We ran HSEsol on the (110) face of B1 americium phosphide (8.0 Å slab) (remark: doubtful: it includes the strain energy of another functional's geometry) and found that its surface energy per unit area is 1.03 J m-2. We ran PBEsol on the (10$\bar{1}$1) face of neodymium oxysulfide (Nd$_2$O$_2$S) (space group P$\bar{3}$m1) (9.0 Å slab) and found that its surface energy per unit area is 1.29 J m-2. We ran HSE06 on the (001) face of Ag$_5$Au$_6$Ge (space group Immm) (12.2 Å slab) (remark: doubtful: it includes the strain energy of another functional's geometry) and found that its surface energy per unit area is 0.92 J m-2. When the (001) surface of Ba2Pb (space group Pnma) (10.6 Å film) is calculated with SG4 (remark: doubtful: it includes the strain energy of another functional's geometry), the surface energy per unit area is 0.62 J m-2. When the (100) face of GaSc$_3$Y$_2$N$_6$ (space group C2/m) (13.7 Å slab) is calculated with vdW-DF2 (remark: doubtful: it includes the strain energy of another functional's geometry), the surface energy per unit area is 0.83 J m-2. When the (110) surface of Ca5Ga (space group P4/mmm) (7.9 Å film) is calculated with PET-MAD-S 1.6 (machine-learned potential), the surface energy per unit area is 0.57 J m-2. We ran r2SCAN on the (100) face of AlZn$_5$Sr$_6$ (space group Cmmm) (8.1 Å slab) and found that its surface energy per unit area is 0.62 J m-2. We ran HSE12s on the (10$\bar{1}$0) face of Al$_3$Cu$_2$PtZr$_3$ (space group P$\bar{6}$2m) (17.0 Å slab) (remark: doubtful: it includes the strain energy of another functional's geometry) and found that its surface energy per unit area is 2.17 J m-2. We ran r2SCAN on the (001) surface of Pd6AgZn2 (space group Fmmm) (12.0 Å film) and found that its surface energy per unit area is 1.62 J m-2. We ran r2SCAN+SOC on the (010) face of Al$_5$GaLa$_2$ (space group Amm2) (16.5 Å slab) (remark: doubtful: it includes the strain energy of another functional's geometry) and found that its surface energy per unit area is 1.21 J m-2. We ran r2SCAN on the (100) face of MgKRbH$_4$ (space group I4mm) (8.1 Å slab) and found that its surface energy per unit area is 0.36 J m-2. We ran HSE06 on the (100) face of PtCs$_3$O$_4$ (space group I4/mmm) (10.1 Å slab) (remark: doubtful: it includes the strain energy of another functional's geometry) and found that its surface energy per unit area is 0.34 J m-2. We ran r2SCAN+rVV10 on the (10$\bar{1}$1) face of Bi$_2$Sn$_4$P (space group R$\bar{3}$m) (11.0 Å slab) (remark: doubtful: it includes the strain energy of another functional's geometry) and found that its surface energy per unit area is 0.57 J m-2. We ran N12 on the (110) surface of Pb6S5 (space group C2/m) (17.6 Å film) (remark: doubtful: it includes the strain energy of another functional's geometry) and found that its surface energy per unit area is 0.23 J m-2. We ran PET-OMat-S (machine-learned potential) on the (010) face of GaNa$_4$I$_5$ (space group C2/m) (9.1 Å slab) and found that its surface energy per unit area is 0.15 J m-2. When the (100) face of BaNa$_2$SiSe$_4$ (space group I$\bar{4}$2m) (11.1 Å slab) is calculated with HSE12s (remark: doubtful: it includes the strain energy of another functional's geometry), the surface energy per unit area is 0.31 J m-2. When the (100) face of Co$_2$PdGe$_2$ (space group P4/mbm) (10.2 Å slab) is calculated with CHGNet 0.3.0 (machine-learned potential), the surface energy per unit area is 1.00 J m-2. When the (001) face of Sc$_3$GeTe$_2$ (space group Fddd) (6.0 Å slab) is calculated with HISS (remark: doubtful: it includes the strain energy of another functional's geometry), the surface energy per unit area is 1.48 J m-2. When the (001) face of Ni$_5$Pd$_2$Co (space group Immm) (7.5 Å slab) is calculated with BEEF-vdW (remark: doubtful: it includes the strain energy of another functional's geometry), the surface energy per unit area is 1.88 J m-2. When the (010) face of AlIn$_2$N$_2$P (space group Imm2) (10.0 Å slab) is calculated with mBEEF (remark: doubtful: it includes the strain energy of another functional's geometry), the surface energy per unit area is -0.09 J m-2. When the (001) face of Zn$_5$CuHf$_6$ (space group Immm) (20.7 Å slab) is calculated with rev-vdW-DF2 (remark: doubtful: it includes the strain energy of another functional's geometry), the surface energy per unit area is 1.99 J m-2. We ran PBEsol+D3(BJ) on the (11$\bar{2}$0) face of MgAs$_2$O$_6$ (space group P$\bar{3}$1m) (9.6 Å slab) (remark: doubtful: it includes the strain energy of another functional's geometry) and found that its surface energy per unit area is 1.68 J m-2. When the (110) face of PdPt$_3$W$_2$ (space group Pmm2) (9.0 Å slab) is calculated with PET-OMAD-S (machine-learned potential), the surface energy per unit area is 2.20 J m-2. When the (001) face of Ag$_2$SbF$_8$ (space group C2/m) (8.8 Å slab) is calculated with SevenNet-l3i5 (machine-learned potential), the surface energy per unit area is 0.06 J m-2. We ran EAM (force field) on the (110) face of AlAg$_2$Pd$_2$ (space group I4/mmm) (6.1 Å slab) and found that its surface energy per unit area is 1.22 J m-2. When the (001) face of Nb$_8$Ta$_3$ (space group C2/m) (18.6 Å slab) is calculated with r2SCAN+SOC (remark: doubtful: it includes the strain energy of another functional's geometry), the surface energy per unit area is 2.67 J m-2. We ran PBEsol on the (10$\bar{1}$0) face of HgCd$_2$O$_3$ (space group R$\bar{3}$m) (3.9 Å slab) and found that its surface energy per unit area is 0.99 J m-2. We ran PBEsol on the (010) face of Ti$_2$Ga$_2$O$_7$ (space group P2$_1$/c) (4.9 Å slab) and found that its surface energy per unit area is 0.79 J m-2. We ran r2SCAN on the (100) face of InAu$_8$ (space group C2/m) (17.2 Å slab) and found that its surface energy per unit area is 0.95 J m-2. We ran PET-OMat-S (machine-learned potential) on the (101) face of hafnium diantimonide (HfSb$_2$) (space group I4/mcm) (6.8 Å slab) and found that its surface energy per unit area is 0.61 J m-2. We ran HSE06 on the (100) face of InAg$_2$MgBa (space group I$\bar{4}$m2) (9.0 Å slab) (remark: doubtful: it includes the strain energy of another functional's geometry) and found that its surface energy per unit area is 0.64 J m-2. We ran HSE06 on the (110) face of Fe$_4$Ge (space group I4/m) (8.7 Å slab) (remark: doubtful: it includes the strain energy of another functional's geometry) and found that its surface energy per unit area is 2.39 J m-2.